Relaxed structures from a DFT study of these cases:
- the reaction In(dmae)* + F* + Hdmae(g) → In(dmae)2* + HF(g) (dmae = 2-dimethylaminoethoxide) at a top In atom (originally bonded to 6 F) on InF3(01-12)
- the reaction In(dmae)2* + F* → In vacancy + InF(dmae)2(g) (dmae = 2-dimethylaminoethoxide) at a top In atom (originally bonded to 6 F) on InF3(01-12)
- the reaction In* + 3 F* → In vacancy + InF3(g) at a top In atom (originally bonded to 6 F) on InF3(01-12)
- the reaction In* + 3 F* + 2 Hdmae(g) → In vacancy + InF(dmae)2(g) + 2 HF(g) (dmae = 2-dimethylaminoethoxide) at a top In atom (originally bonded to 6 F) on InF3(01-12)
- the vacancy left by removing a top In atom (originally bonded to 6 F) and 3 F on InF3(01-12)
- the etch reaction InF3(s) + 2 Hdmae(g) → InF(dmae)2(g) + 2 HF(g) (dmae = 2-dimethylaminoethoxide) of bulk InF3 (R-3c)
- a top In atom (originally bonded to 6 F) carrying 1 dmae (the surface has 1 F fewer; dmae = 2-dimethylaminoethoxide) on InF3(01-12)
- a top In atom (originally bonded to 6 F) carrying 2 dmae (the surface has 2 F fewer; dmae = 2-dimethylaminoethoxide) on InF3(01-12)

They can include metastable forms and reference structures, such as a clean host or a free molecule. Learned potentials proposed many of the starting structures, and made any amorphous part.

A slab (C8F70H20In24N2O2), relaxed in r2SCAN+rVV10 with the first 24 atoms held:
126
Lattice="11.4597 0 0 5.7299 10.2496 0 0 0 30" pbc="T T F"
F 4.925 1.24 6.003
F 10.655 1.24 6.003
F 7.801 6.435 6
F 13.531 6.436 6
F 10.554 8.828 6.565
F 16.284 8.828 6.565
F 7.689 9.105 6.56
F 13.419 9.105 6.56
F 5.389 3.709 6.727
F 11.118 3.709 6.727
F 2.524 3.971 6.723
F 8.254 3.971 6.723
In 0.406 0.037 7.272
In 6.136 0.037 7.272
F 1.966 1.437 7.312
F 7.696 1.437 7.312
In 3.796 2.465 7.317
In 9.526 2.465 7.317
In 6.662 5.218 7.319
In 12.392 5.218 7.319
F 4.825 6.239 7.313
F 10.555 6.239 7.314
In 9 7.645 7.278
In 14.73 7.645 7.277
F 4.722 0.971 8.475
F 10.448 0.98 8.468
F 7.558 6.715 8.464
F 13.287 6.715 8.463
F 12.494 9.451 9.049
F 15.331 8.37 9.141
F 6.767 9.59 9.135
F 3.698 3.373 9.175
F 9.496 3.359 9.203
F 6.636 4.325 9.193
F 12.313 4.357 9.221
F 9.614 8.316 9.175
F 2.987 0.926 10.528
F 8.72 0.955 10.491
F 5.861 6.84 10.544
F 5.93 1.831 10.567
F 11.572 6.81 10.648
F 11.67 1.801 10.671
F 8.804 5.96 10.68
F 14.492 5.986 10.663
In 6.917 0.05 10.903
In 1.208 0.042 11.103
In 4.068 2.605 11.082
In 9.824 2.594 11.135
In 12.667 5.128 11.137
In 6.937 5.154 11.092
In 15.527 7.706 11.133
In 9.791 7.697 11.208
F 5.074 4.354 11.514
F 7.981 8.591 11.635
F 13.697 8.625 11.555
F 10.901 9.42 11.558
F 16.565 9.451 11.551
F 2.284 3.456 11.702
F 8.054 3.497 11.669
F 10.883 4.259 11.75
F 7.137 0.879 12.796
F 1.503 0.832 13.017
F 4.269 1.792 12.982
F 7.277 5.934 13.005
F 12.98 5.885 13.048
F 4.487 6.929 13.012
F 10.031 1.781 13.083
F 10.029 7.027 13.174
F 6.291 3.502 13.637
F 14.901 9.205 13.859
F 9.486 9.428 14.01
F 6.402 8.755 14.176
F 3.546 4.224 14.414
F 11.931 3.569 14.48
In 13.221 10.132 14.5
In 4.799 2.64 14.806
F 8.865 3.668 14.816
In 7.234 4.934 14.815
F 12.042 8.551 14.831
In 7.745 10.226 14.844
In 4.672 7.831 14.901
In 13.203 5.187 14.985
In 10.41 2.294 15.068
In 10.072 7.725 15.183
F 6.02 1.03 15.379
F 11.35 6.069 15.442
F 14.308 6.914 15.402
F 5.827 6.243 15.547
F 8.827 0.947 15.57
F 3.288 1.525 15.653
F 8.642 6.177 15.662
O 11.943 1.043 15.813
F 6.067 3.691 16.142
O 8.487 8.817 16.231
F 16.113 8.836 16.613
F 13.492 4.459 16.817
H 10.056 4.71 17.141
C 12.218 1.387 17.18
H 1.375 2.29 17.216
H 10.322 10.167 17.227
N 10.099 2.632 17.338
H 8.08 3.261 17.323
H 11.675 4.049 17.429
H 12.755 7.514 17.365
H 12.031 9.741 17.35
N 10.734 8.098 17.452
H 1.307 0.571 17.649
C 8.318 8.558 17.603
H 8.317 1.545 17.655
C 10.622 3.961 17.694
C 11.035 9.514 17.724
H 10.352 0.614 17.831
C 8.712 2.538 17.833
H 11.645 6.231 17.829
H 7.368 8.045 17.792
C 10.914 1.545 17.927
H 9.31 6.651 17.91
C 11.861 7.286 17.943
C 9.479 7.707 18.123
H 8.31 9.502 18.16
H 10.505 4.13 18.773
H 11.021 9.698 18.806
H 8.706 2.752 18.909
H 11.102 1.756 18.989
H 12.046 7.51 19.002
H 9.572 7.833 19.211

A slab (C8F70H20In24N2O2), relaxed in r2SCAN+rVV10 with the first 24 atoms held:
126
Lattice="11.4597 0 0 5.7299 10.2496 0 0 0 30" pbc="T T F"
F 4.925 1.24 6.003
F 10.655 1.24 6.003
F 7.801 6.435 6
F 13.531 6.436 6
F 10.554 8.828 6.565
F 16.284 8.828 6.565
F 7.689 9.105 6.56
F 13.419 9.105 6.56
F 5.389 3.709 6.727
F 11.118 3.709 6.727
F 2.524 3.971 6.723
F 8.254 3.971 6.723
In 0.406 0.037 7.272
In 6.136 0.037 7.272
F 1.966 1.437 7.312
F 7.696 1.437 7.312
In 3.796 2.465 7.317
In 9.526 2.465 7.317
In 6.662 5.218 7.319
In 12.392 5.218 7.319
F 4.825 6.239 7.313
F 10.555 6.239 7.314
In 9 7.645 7.278
In 14.73 7.645 7.277
F 4.7 0.963 8.471
F 10.475 1.019 8.486
F 7.569 6.702 8.471
F 13.294 6.716 8.463
F 9.615 8.392 9.117
F 15.364 8.409 9.096
F 12.49 9.555 9.108
F 3.741 3.303 9.226
F 9.427 3.33 9.21
F 6.611 4.257 9.16
F 12.353 4.275 9.169
F 6.776 9.668 9.184
F 5.813 6.702 10.467
F 11.557 6.735 10.453
F 8.745 0.85 10.573
F 8.812 5.898 10.606
F 14.524 5.863 10.563
F 3.018 0.855 10.75
F 5.94 1.741 10.673
F 11.691 1.736 10.802
In 6.963 5.074 11.037
In 15.503 7.627 11.02
In 9.813 2.541 11.113
In 12.665 5.094 11.067
In 9.807 7.653 11.06
In 12.674 10.229 11.074
In 4.104 2.562 11.159
In 6.949 10.219 11.243
F 13.641 8.437 11.428
F 10.82 4.288 11.562
F 7.964 8.439 11.56
F 16.604 9.28 11.578
F 10.88 9.352 11.585
F 8.025 3.41 11.698
F 2.328 3.471 11.686
F 5.19 4.228 11.703
F 7.243 5.824 12.934
F 4.272 6.797 12.906
F 7.146 0.728 13.011
F 12.933 5.961 12.96
F 10.266 6.998 12.976
F 9.957 1.746 13.055
F 4.31 1.906 13.146
F 1.31 0.482 13.272
F 14.878 9.227 13.65
F 12.085 3.468 13.686
F 9.205 9.466 13.907
F 6.35 3.441 14.435
F 9.354 4.16 14.497
F 12.185 8.709 14.702
In 7.799 0.041 14.843
In 10.63 2.554 14.848
F 3.251 4.085 14.766
In 12.866 5.045 14.806
In 15.737 7.67 14.764
In 10.258 7.937 14.828
F 6.108 8.634 14.756
In 7.489 5.121 14.852
In 4.636 2.509 15.092
F 8.421 6.942 15.069
F 5.552 6.065 15.198
In 7.626 9.967 15.24
F 11.331 6.283 15.515
F 14.16 6.52 15.543
F 6.082 0.989 15.615
F 8.919 1.6 15.626
F 11.643 0.972 15.699
O 2.955 1.467 15.832
F 14.748 9.053 16.12
F 11.852 3.749 16.169
O 9.31 8.971 16.434
F 7.725 4.735 16.794
H 6.644 7.184 16.874
H 4.2 5.313 17.003
C 2.787 1.636 17.23
H 5.093 8.032 17.153
N 4.628 3.279 17.314
H 2.601 3.76 17.258
H 5.896 4.952 17.432
H 8.797 7.186 17.377
H 1.727 1.544 17.469
C 6.093 7.835 17.542
C 4.856 4.706 17.619
C 9.084 8.217 17.616
C 3.234 2.989 17.698
N 6.783 9.117 17.725
H 3.349 0.859 17.751
H 6.597 2.756 17.794
H 5.443 1.415 17.917
H 16.46 10.209 17.877
C 5.589 2.477 18.1
H 10.011 8.173 18.201
H 5.967 7.331 18.511
C 8.016 8.863 18.483
C 5.877 9.989 18.484
H 0.639 0.672 18.749
H 4.622 4.871 18.679
H 3.135 3.052 18.791
H 8.37 9.81 18.886
H 5.456 2.693 19.167
H 7.808 8.203 19.341
H 5.56 9.495 19.414

A slab (C8F70H20In24N2O2), relaxed in r2SCAN+rVV10 with the first 24 atoms held:
126
Lattice="11.4597 0 0 5.7299 10.2496 0 0 0 30" pbc="T T F"
F 4.925 1.24 6.003
F 10.655 1.24 6.003
F 7.801 6.435 6
F 13.531 6.436 6
F 10.554 8.828 6.565
F 16.284 8.828 6.565
F 7.689 9.105 6.56
F 13.419 9.105 6.56
F 5.389 3.709 6.727
F 11.118 3.709 6.727
F 2.524 3.971 6.723
F 8.254 3.971 6.723
In 0.406 0.037 7.272
In 6.136 0.037 7.272
F 1.966 1.437 7.312
F 7.696 1.437 7.312
In 3.796 2.465 7.317
In 9.526 2.465 7.317
In 6.662 5.218 7.319
In 12.392 5.218 7.319
F 4.825 6.239 7.313
F 10.555 6.239 7.314
In 9 7.645 7.278
In 14.73 7.645 7.277
F 4.691 0.953 8.468
F 10.482 1.023 8.485
F 7.562 6.715 8.465
F 13.283 6.722 8.462
F 9.62 8.373 9.13
F 15.37 8.397 9.096
F 12.481 9.516 9.089
F 3.752 3.317 9.217
F 9.44 3.347 9.204
F 6.61 4.308 9.192
F 12.354 4.273 9.169
F 6.789 9.667 9.176
F 8.741 0.872 10.509
F 14.535 5.865 10.545
F 5.845 6.735 10.515
F 11.57 6.742 10.519
F 5.962 1.754 10.609
F 8.807 5.928 10.633
F 3.013 0.875 10.736
F 11.696 1.76 10.782
In 15.507 7.629 11.029
In 12.677 10.231 11.027
In 9.809 2.547 11.105
In 4.135 2.564 11.137
In 6.972 5.1 11.095
In 12.683 5.078 11.064
In 9.814 7.673 11.092
In 6.943 10.244 11.225
F 13.649 8.446 11.416
F 16.603 9.303 11.528
F 10.839 4.278 11.585
F 7.994 8.51 11.622
F 10.874 9.391 11.586
F 8.037 3.431 11.709
F 2.361 3.461 11.69
F 5.213 4.218 11.738
F 7.243 0.783 12.909
F 4.305 6.708 12.876
F 9.96 1.741 13.034
F 7.274 5.86 13.012
F 12.992 5.86 12.972
F 10.136 7.046 13.034
F 4.388 1.829 13.087
F 1.252 0.519 13.276
F 14.993 9.163 13.587
F 12.101 3.32 13.71
F 12.29 8.551 14.245
F 9.12 9.434 14.313
F 9.328 4.171 14.548
F 6.406 3.483 14.564
In 4.253 7.553 14.739
F 6.057 8.579 14.692
In 13.524 10.151 14.688
F 3.333 3.934 14.792
In 12.936 4.889 14.799
In 10.553 2.534 14.866
In 10.41 7.891 14.924
In 4.735 2.353 15.05
In 7.531 5.227 14.951
F 5.554 6.037 15.311
In 7.394 10.084 15.258
F 6.033 0.73 15.4
F 11.405 6.134 15.394
F 8.509 7.044 15.354
F 8.77 1.546 15.503
F 14.212 6.359 15.554
O 2.973 1.415 15.851
O 11.463 0.98 15.962
F 14.627 8.903 16.035
F 11.823 3.708 16.178
F 10.578 8.741 16.711
F 7.738 4.877 16.895
H 6.684 7.209 16.904
H 2.506 3.095 16.973
H 9.989 0.065 17.074
C 2.78 2.045 17.11
H 5.166 8.152 17.083
C 10.869 0.686 17.229
H 3.987 4.585 17.203
N 5.096 2.772 17.314
H 7.198 2.923 17.34
H 5.742 4.765 17.374
C 6.159 7.956 17.484
N 6.934 9.211 17.52
H 6.545 1.278 17.612
H 1.948 1.597 17.633
H 10.547 1.618 17.709
C 4.878 4.188 17.686
C 6.418 2.337 17.817
H 4.403 0.891 17.866
C 4.049 1.923 17.916
H 8.714 8.139 17.862
C 6.1 10.236 18.187
C 8.141 8.938 18.325
H 8.771 9.82 18.367
H 6.031 7.587 18.51
H 1.029 0.693 18.686
H 4.769 4.258 18.775
H 6.456 2.508 18.9
H 3.9 2.209 18.967
H 5.506 9.761 18.979
H 7.847 8.649 19.341

A slab (C8F70H20In24N2O2), relaxed in r2SCAN+rVV10 with the first 24 atoms held:
126
Lattice="11.4597 0 0 5.7299 10.2496 0 0 0 30" pbc="T T F"
F 4.925 1.24 6.003
F 10.655 1.24 6.003
F 7.801 6.435 6
F 13.531 6.436 6
F 10.554 8.828 6.565
F 16.284 8.828 6.565
F 7.689 9.105 6.56
F 13.419 9.105 6.56
F 5.389 3.709 6.727
F 11.118 3.709 6.727
F 2.524 3.971 6.723
F 8.254 3.971 6.723
In 0.406 0.037 7.272
In 6.136 0.037 7.272
F 1.966 1.437 7.312
F 7.696 1.437 7.312
In 3.796 2.465 7.317
In 9.526 2.465 7.317
In 6.662 5.218 7.319
In 12.392 5.218 7.319
F 4.825 6.239 7.313
F 10.555 6.239 7.314
In 9 7.645 7.278
In 14.73 7.645 7.277
F 4.706 0.964 8.471
F 10.482 1.017 8.49
F 7.557 6.718 8.466
F 13.306 6.702 8.468
F 9.627 8.401 9.109
F 15.332 8.382 9.12
F 6.801 9.613 9.125
F 12.489 9.556 9.119
F 3.736 3.289 9.239
F 9.44 3.356 9.191
F 6.599 4.297 9.183
F 12.354 4.302 9.185
F 8.708 0.907 10.525
F 5.804 6.737 10.513
F 11.578 6.782 10.474
F 8.805 5.915 10.596
F 14.522 5.898 10.638
F 5.915 1.757 10.702
F 3.014 0.872 10.766
F 11.697 1.774 10.753
In 6.938 0.002 11.077
In 9.807 2.568 11.094
In 6.957 5.11 11.072
In 12.651 5.119 11.091
In 9.799 7.668 11.057
In 15.498 7.655 11.081
In 6.927 10.226 11.126
In 4.094 2.589 11.196
F 7.923 8.439 11.467
F 16.544 9.384 11.465
F 10.803 4.32 11.551
F 13.678 8.516 11.566
F 10.877 9.362 11.593
F 8.016 3.437 11.687
F 2.312 3.487 11.694
F 5.174 4.264 11.725
F 7.208 0.764 12.999
F 9.982 1.837 13.034
F 7.263 5.876 12.971
F 12.974 6.008 12.966
F 4.407 7.033 13.028
F 10.242 6.952 12.955
F 1.149 0.362 13.179
F 4.238 1.912 13.193
F 12.097 3.567 13.691
F 9.074 9.32 13.754
F 15.136 9.429 13.829
F 6.286 3.474 14.36
F 9.337 4.252 14.462
F 12.112 8.807 14.565
In 10.607 2.671 14.84
F 3.243 4.078 14.848
In 12.917 5.119 14.831
In 10.243 7.925 14.787
In 7.798 0.081 14.851
In 7.452 5.123 14.891
In 4.404 7.815 14.957
In 7.603 10.056 15.061
In 4.641 2.522 15.152
F 5.544 6.058 15.24
F 8.513 6.861 15.234
F 11.413 6.386 15.529
F 14.248 6.585 15.518
F 6.096 1.026 15.635
F 11.677 1.092 15.572
F 8.915 1.674 15.597
O 2.982 1.394 15.834
O 6.218 8.629 15.764
F 11.839 3.847 16.168
F 14.543 9.084 16.213
F 9.32 9.065 16.263
F 7.586 4.501 16.773
H 4.054 5.185 17.043
H 6.386 7.001 17.044
C 6.507 8.084 17.086
C 2.844 1.414 17.261
H 7.555 8.281 17.314
N 4.583 3.173 17.384
H 2.519 3.512 17.387
H 1.801 1.208 17.52
H 5.755 4.908 17.505
H 3.466 0.626 17.697
C 4.725 4.615 17.681
H 9.949 0.658 17.753
C 3.215 2.772 17.786
H 6.59 2.754 17.825
H 16.027 8.679 17.769
H 5.498 1.361 17.997
C 5.597 8.679 18.136
C 5.605 2.431 18.158
N 5.975 10.047 18.479
C 10.568 0.686 18.649
H 4.465 4.782 18.734
H 10.925 1.709 18.787
H 3.144 2.788 18.882
H 5.612 8.023 19.025
H 5.482 2.657 19.224
H 9.944 0.421 19.521
H 7.724 9.44 19.457
C 6.851 10.073 19.633
H 1.47 0.843 19.814
H 6.349 9.719 20.551

A slab (C8F70H20In24N2O2), relaxed in r2SCAN+rVV10 with the first 24 atoms held:
126
Lattice="11.4597 0 0 5.7299 10.2496 0 0 0 30" pbc="T T F"
F 4.925 1.24 6.003
F 10.655 1.24 6.003
F 7.801 6.435 6
F 13.531 6.436 6
F 10.554 8.828 6.565
F 16.284 8.828 6.565
F 7.689 9.105 6.56
F 13.419 9.105 6.56
F 5.389 3.709 6.727
F 11.118 3.709 6.727
F 2.524 3.971 6.723
F 8.254 3.971 6.723
In 0.406 0.037 7.272
In 6.136 0.037 7.272
F 1.966 1.437 7.312
F 7.696 1.437 7.312
In 3.796 2.465 7.317
In 9.526 2.465 7.317
In 6.662 5.218 7.319
In 12.392 5.218 7.319
F 4.825 6.239 7.313
F 10.555 6.239 7.314
In 9 7.645 7.278
In 14.73 7.645 7.277
F 4.713 0.971 8.473
F 10.467 1 8.483
F 7.575 6.692 8.471
F 13.28 6.719 8.467
F 15.369 8.386 9.108
F 6.777 9.56 9.115
F 12.518 9.583 9.11
F 3.756 3.315 9.221
F 9.439 3.354 9.198
F 6.611 4.303 9.192
F 12.349 4.27 9.159
F 9.592 8.338 9.162
F 14.568 5.893 10.543
F 5.853 6.77 10.524
F 11.552 6.781 10.523
F 3.003 0.902 10.63
F 8.746 0.899 10.584
F 5.961 1.78 10.699
F 11.682 1.777 10.689
F 8.801 5.951 10.696
In 12.694 5.131 11.018
In 6.958 0.008 11.08
In 9.824 2.591 11.107
In 6.955 5.11 11.087
In 15.519 7.652 11.065
In 6.933 10.247 11.073
In 4.108 2.569 11.164
In 9.807 7.694 11.175
F 13.656 8.466 11.439
F 10.861 9.438 11.53
F 10.856 4.319 11.565
F 7.962 8.538 11.624
F 16.6 9.346 11.557
F 8.038 3.449 11.716
F 2.334 3.495 11.655
F 5.172 4.255 11.704
F 13.047 5.97 12.891
F 1.368 0.666 13.04
F 9.99 1.756 13.021
F 7.209 5.853 13.012
F 4.362 6.836 12.957
F 7.12 0.677 13.057
F 10.184 7.155 13.132
F 4.249 1.902 13.157
F 12.135 3.41 13.652
F 14.855 9.201 13.688
F 9.406 9.498 13.968
F 6.272 3.461 14.311
F 9.312 4.142 14.462
F 3.395 4.142 14.702
In 12.984 4.992 14.699
F 6.149 8.698 14.696
In 10.616 2.593 14.82
In 4.334 7.704 14.83
In 7.796 0.017 14.894
In 7.437 5.06 14.901
In 7.637 10.158 14.874
F 12.126 8.747 14.997
In 4.656 2.498 15.12
F 11.407 6.163 15.233
In 10.201 7.913 15.156
F 5.638 6.19 15.424
F 8.529 6.706 15.359
F 14.199 6.512 15.526
F 11.638 0.965 15.576
F 8.932 1.595 15.597
F 6.115 1.047 15.69
O 2.891 1.57 15.769
F 11.906 3.734 16.12
F 14.79 9.05 16.171
O 8.703 9.087 16.334
F 7.59 4.348 16.763
H 4.147 5.276 17.061
C 2.679 1.621 17.174
H 2.523 3.74 17.297
H 10.928 5.408 17.29
H 12.656 7.141 17.255
H 1.61 1.516 17.381
N 4.546 3.234 17.375
H 5.82 4.901 17.541
N 10.596 7.479 17.531
H 7.849 7.584 17.475
H 9.248 5.838 17.591
C 8.383 8.536 17.584
H 3.211 0.8 17.661
C 3.138 2.945 17.719
C 4.774 4.659 17.698
H 12.23 8.799 17.673
H 6.492 2.679 17.908
C 10.279 6.07 17.853
C 12.001 7.752 17.872
H 5.311 1.36 17.998
C 5.473 2.419 18.188
H 7.744 9.215 18.163
C 9.701 8.355 18.311
H 10.179 9.334 18.394
H 4.506 4.825 18.749
H 3.018 2.968 18.811
H 10.426 5.905 18.928
H 12.187 7.541 18.933
H 5.309 2.632 19.251
H 9.563 7.951 19.324
